First-principles data

bimolecular gas-phase exchange SiH2Br2 + AlH3 → SiH3Br + AlH2Br; transition-state theory with Eckart tunneling on ωB97M-V//ωB97X-D3(BJ) (remark: not checked against measurements; overstated, as the saddle lies below the reactants); log10 of the ratio of reaction rate to collision rate at 100 °C in the high-pressure limit: -4.7; log10 of the ratio of reaction rate to collision rate at 200 °C in the high-pressure limit: -4.6; log10 of the ratio of reaction rate to collision rate at 300 °C in the high-pressure limit: -4.5; log10 of the ratio of reaction rate to collision rate at 400 °C in the high-pressure limit: -4.4
an N vacancy with added 2 H near the interface of SiO2 on the polar faces of Al0.25Ga0.75N, 1.3 Å into the Al0.25Ga0.75N from interface 1, the metal face, (0001), of Al0.25Ga0.75N against SiO2; HSE06 (remark: one site in one model; the passivant doesn't stay bonded at the defect; the defect moves or rebonds away from this site; this method missed its lab check); isotropic HFCC (69Ga) of the atom with the largest spin population, charge state 0: 4057.1 MHz
monoclinic HfO2 in No. 14, scandium–tin defect pair (Sc_Hf–Sn_Hf), charge 0, spin 1/2, about C1 symmetry, nucleus: Sn with 7 O at 2.03 to 2.42 Å, part of the defect, 5.83 Å from the atom with the most spin; r²SCAN on HSE06 geometries; atomic spin population (Voronoi partitioning): 0.000 electrons
α-quartz GeO2 in No. 152, hafnium–phosphorus defect pair (Hf_Ge–P_Ge), charge +1, C1 symmetry, local vibrational mode: the 3rd highest of 9, mainly a stretch of O-P; r²SCAN; fractional contribution to the mode's kinetic energy from the larger contributor of 2 oxygen atoms 1.55 Å from the defect's phosphorus: 0.50; proportion of the vibrational mode's kinetic energy localised on the phosphorus of the defect: 0.28; proportion of the vibrational mode's kinetic energy carried by an O neighbour 1.55 Å away from the P of the defect (lesser share of 2 such neighbours): 0.10; tilt of the defect P atom's oscillation direction away from the c-axis: 29 °
molecular O2 interstitial defect in amorphous GaZnO (Ga/Zn = 1/1), located by a void, where at net charge 0 it sits as triplet molecular O2, one end forming a 2.36 Å Zn–O bond and the other O free of metal bonds; HSE06 (remark: a learned potential made the glass; not checked against measurements, and a related check on crystals missed; one site in one model); effective U of the defect: 0.26 eV
clean Mo(110) surface, B atom (bonded to 3 H, and to 3 Mo of the surface) of intact adsorbed BH3, surface coverage 0.89 nm⁻²; RPBE ΔSCF on r²SCAN+rVV10 geometries (remark: not checked against measurements); XPS chemical shift of B 1s vs. B bonded to 3 H in BH3(g) (adsorbate-free surface work function added): -5.05 eV
ordered Hf0.5Zr0.5O2 in No. 7, fluorine–gallium defect pair (F_O–Ga_Hf), polar orthorhombic phase, Hf and Zr in alternate (001) planes, charge +1, spin 1/2, on the O site with 2 Hf and 1 Zr at a mean 2.11 Å, about C1 symmetry, nucleus: Ga with 5 O at 1.89 to 2.05 Å, part of the defect, 2.02 Å from the atom with the most spin; DD-PBE0 on HSE06 geometries (remark: a lower, rearranged state exists); CQ(⁶⁹Ga): -15.6 MHz; atomic spin population (Voronoi partitioning): -0.009 electrons
a-HfO2 on monolayer WSe2, Hf atom (bonded to 5 O at 1.96 to 2.16 Å; 2.2 Å from the defect's centre; 2.1 Å into the amorphous HfO2 from the interface) at an O vacancy (charge +2; 4.2 Å into the amorphous HfO2 from the interface) in a stack; r²SCAN ΔSCF on HSE06+D3(BJ) geometries (remark: atoms' shifts narrowly missed their lab check; one small model of the interface; atoms move off their sites; the frozen core made Hf's shifts 21% too large in test molecules); Hf 4f core-level shift with respect to the mean binding energy in the interior of a-HfO2 without the defect: 0.30 eV
acetylacetone (enol) adsorbed on hydroxylated monoclinic ZrO2(001), with 7.5 bridging OH per nm², coverage 0.93 per nm², reacted: split into C5H7O2 (on Zr) and H (on O), 1 O-H bond opened; RPBE-D3//r²SCAN+rVV10 (remark: not checked against measurements; other products may be lower); adsorption energy of the reacted state relative to the gas-phase molecule (negative if exothermic): -0.91 eV
non-crystalline As2Se3, reaction As-Se + HCl → As-Cl + H-Se of one molecule with one As-Se bond, averaged over 3 representative bonds; r²SCAN+rVV10 (remark: barely checked against measurements; a learned potential made the glass; probably about 0.2 eV too low, to judge by coupled cluster on molecules; many such bonds gave no path; at some sites it includes a lasting rearrangement of the glass; at some sites a higher saddle may lie on the way); transition-state energy relative to the gas-phase molecule and pristine glass: 1.01 eV
GaN, silicon–zinc defect pair (Si_Ga–Zn_Ga), charge 0, atom: Si with 4 N at 1.74 to 1.79 Å, part of the defect; r²SCAN; ground-state partial charge on silicon from Bader analysis: 3.04 e
diamond (C), zirconium substitutional (Zr_C), charge +1, spin 1/2, about Cs symmetry, nucleus: Zr with 12 C at 1.90 to 2.65 Å, part of the defect, 1.9 Å from the atom with the most spin; PBEsol on HSE06 geometries; ⁹¹Zr quadrupole coupling constant CQ: 25.3 MHz; atomic spin population (Voronoi partitioning): 0.157 electrons
amorphous In2O3 (a-In2O3), 12 non-hydroxyl O atoms (those within 4 Å of the defect) at interstitial H (charge -1; as a hydroxyl; nearest metals In at 2.6 Å, In at 2.7 Å, In at 2.8 Å, In at 2.8 Å and In at 2.9 Å); r²SCAN (remark: not checked against measurements; a learned potential made the glass; metals trap two of the electrons, and in HSE06 such forms are almost never as stable as charge +1; includes a lasting rearrangement of the glass; without the cell's charged background, about 0.2 eV higher per unit of positive charge); mean O 1s binding energy shift in the initial-state approximation, relative to the same atoms without the defect: -0.07 eV
OH-terminated amorphous SiO2 (4.1 OH nm⁻²), band of the O-H stretch of hydrogen-bonded OH bonded to Si (the lower in wavenumber of 2 such; one mode per cell) at the reacting site before the step O-H* + SiMe3(OEt) → O-SiMe2(OEt)* + CH4, 1.5 nm² surface cell; rev-vdW-DF2 (remark: not checked against measurements; one small patch, and a learned potential made the glass); IR intensity per cell from the dynamic dipole normal to the surface: 0.0 km/mol
Pmc21 MgZnO2 doped with 2.6×10^21 cm^-3 Sb on Zn sites (12.5% substitution), ordered alloy, periodic array of neutral dopants, at the undoped r2SCAN lattice, site symmetry m; r²SCAN (remark: not checked against measurements; the host is distorted throughout the cell; another form is close in energy, and other methods may prefer it); ⟨Δa/a⟩ expected on full cell relaxation: 0.970 %; a-axis strain for a fully relaxed cell: -0.800 %; linear strain along b after variable-cell relaxation: 1.528 %; (c − c₀)/c₀ expected on cell optimisation: 2.182 %; linear lattice dilation per unit dopant density: 3.66 Å3; calculated ΔEg from dopant-induced strain only: -0.144 eV
amorphous Ga-Zn-O with Ga:Zn = 1:2, Ga atom (bonded to 4 O at 1.80 to 1.88 Å), quenched sample no. 7, free of defects; r²SCAN with semicore states (remark: such values missed their lab check; a learned potential made the glass); ⁷¹Ga quadrupole coupling constant (C_Q): -9.2 MHz